Task: estimate the PBEsol on HSE06 geometries result for Cr_Zn in ZnO (charge +1, spin 3/2, about Cs symmetry, nucleus: Zn with 4 O at 1.95 to 2.03 Å, 3.29 Å from the atom with the most spin, mean of 2 alike).
Answer: ⁶⁷Zn quadrupolar coupling constant C_Q 11.9 MHz and local spin population from Voronoi analysis 0.007 electrons